Simulation summary

The reaction O-H* + MoO2Cl2 → O-MoO2Cl* + HCl at a full inhibitor layer of acetylacetone (enol) (bound by Hacac + OH* → C5H7O2* + H2O; 3.6 per nm²), less one molecule per cell, on amorphous Al₂O₃ film surface with an areal OH density of 7.2/nm² (1.11 nm² cell) was studied in HSE06-D3(BJ)//r²SCAN+rVV10 (remark: not checked against measurements; one patch of a glass that a learned potential made; the slab has a lower form), where its final-state energy with products adsorbed, relative to reactants at infinite separation equals -1.03 eV and its overall energy change of reaction from isolated reactants to isolated products equals -0.91 eV. Within r²SCAN+rVV10, the etch step HBr(g) → Br (on 1 Al and 2 Ni) + H (on 1 Al and 1 Ni) (HBr breaking its H-Br bond) on bare NiAl(110) (0.92 nm² cell) (remark: not checked against measurements) is found to have a reactant adsorption energy before reaction (negative means binding) of -0.29 eV and a ΔE_rxn (separated reactants → product) of -1.65 eV. Within CCSD(T)//ωB97X-D3(BJ), the gas-phase dissociative electron attachment e⁻ + MgH(NH2) → MgH + NH2⁻ (remark: not checked against measurements) is found to have a minimum energy thermochemically required for the reaction at 0 K of 2.94 eV. Within LAK on r²SCAN geometries, a Ga atom (neighbours O at 1.82, 1.83, 1.84 and 1.88 Å; nearest metal Ga at 3.03 Å; 3.05 Å from the defect) at interstitial H (charge 0; as H on metal; nearest metals Ga at 2.1 Å, Ga at 2.1 Å, Ga at 2.6 Å, Ga at 3.0 Å and Ga at 3.1 Å) in amorphous InGaO_x (In/Ga = 1/5) (remark: a learned potential made the glass; the isotropic part lacks core polarization; this form is never the stable one in HSE06) is found to have a Fermi contact term of the ⁶⁹Ga nucleus of -23.6 MHz, a ⁶⁹Ga principal HFCC (smallest in magnitude) of -22.1 MHz, a principal value of A(⁶⁹Ga) with the second-largest magnitude of -24.1 MHz and a principal ⁶⁹Ga hyperfine coupling constant of largest magnitude of -24.6 MHz.